DFT results

Within HSE06, Nb2Pd3Ag [P4mm] is found to have a N(E) within ~0.2 eV of E_F of 0.361 states/eV per atom. tetragonal Sr2IrPt3Tl4 [P-4m2, no. 115] was studied in PBEsol, where its N(E) within ~0.2 eV of E_F equals 0.449 states/eV per atom. LaCo2B2 [I4/mmm] was studied in SCAN, where its N(E) within ~0.2 eV of E_F equals 0.407 states/eV per atom. Within r2SCAN, tetragonal Au2In4Sn [I4mm, no. 107] (-2.4% uniaxial strain along [001]) is found to have a N(E) within ~0.2 eV of E_F of 0.420 states/eV per atom, an elastic strain energy of 1.708 meV atom⁻¹ and a tension-positive uniaxial stress of -0.826 GPa. Within r2SCAN, tetragonal LaNiAs2 [P4/nmm, no. 129] is found to have a N(E) within ~0.2 eV of E_F of 0.723 states/eV per atom. Within HSEsol, 1T-Nb2CS2 is found to have a N(E) within ~0.2 eV of E_F of 0.235 states/eV per atom. Within SCAN, B2 VRu [Pm-3m, no. 221] (at 8 GPa) is found to have a N(E) within ~0.2 eV of E_F of 1.442 states/eV per atom and an average band velocity magnitude at E_F of 3.464 10⁵ m/s. orthorhombic Ca4NiCu3 [Pmm2, no. 25] was studied in r2SCAN, where its N(E) within ~0.2 eV of E_F equals 0.421 states/eV per atom. Within LDA, cubic CoW [Pm-3m, no. 221] (remark: not the ground state) is found to have a N(E) within ~0.2 eV of E_F of 1.728 states/eV per atom, an average band velocity magnitude at E_F of 3.598 10⁵ m/s, a maximum spin magnetic moment on a single atom of 0.000 μ_B and an electron spin polarization in an energy window around E_F of -41.14 %. orthorhombic Cr2TaMoC4 [Pmm2, no. 25] (-0.75% uniaxial strain along [010]) was studied in N12, where its N(E) within ~0.2 eV of E_F equals 0.502 states/eV per atom. Within BEEF-vdW, orthorhombic Co2Cu2NiAg [Amm2, no. 38] is found to have a N(E) within ~0.2 eV of E_F of 1.173 states/eV per atom, an electron spin polarization in an energy window around E_F of -72.31 % and a maximum spin magnetic moment on a single atom of 1.720 μ_B. Within BEEF-vdW, CoNiRhSe4 [Cm] is found to have a N(E) within ~0.2 eV of E_F of 0.637 states/eV per atom. Within PBEsol, rock-salt InSe is found to have a N(E) within ~0.2 eV of E_F of 0.484 states/eV per atom and an average band velocity magnitude at E_F of 8.748 10⁵ m/s. Within optB86b-vdW, trigonal Y2ZrP3 [P-3m1, no. 164] is found to have a N(E) within ~0.2 eV of E_F of 0.290 states/eV per atom. Within vdW-DF3-opt1, tetragonal HfNi2Al5 [I4/mmm, no. 139] (-3% biaxial strain in the (001) plane) is found to have a N(E) within ~0.2 eV of E_F of 0.268 states/eV per atom, an elastic strain energy of 21.45 meV atom⁻¹ and an average of the two in-plane principal stresses (tension taken as positive) of -8.364 GPa. Within LDA, CuGePS [R3m] is found to have a N(E) within ~0.2 eV of E_F of 0.080 states/eV per atom.